First-principles data

| Formula | System | Functional | Remark | Areal number density of film O to electrode Hf contacts [per nm²] | Closest O(film)···Hf(electrode) contact [Å] | ⟨d⟩ of O(film)–Hf(electrode) contacts [Å] | Areal number density of film Zn to electrode Hf contacts [per nm²] | Closest Zn(film)···Hf(electrode) contact [Å] | ⟨d⟩ of Zn(film)–Hf(electrode) contacts [Å] |
|---|---|---|---|---|---|---|---|---|---|
| a shorted capacitor of wurtzite Zn0.67Mg0.33O (0001) between Hf(0001) electrodes | 8 cation planes thick, ordered alloy with zigzag chains of the rarer cation, hcp Hf strained to fit the film, single domain, at the interface that the polarization points away from | r²SCAN+rVV10 | not checked against measurements; an interface reacted | 55.1 | 2.01 | 2.24 | 22.0 | 2.75 | 2.85 |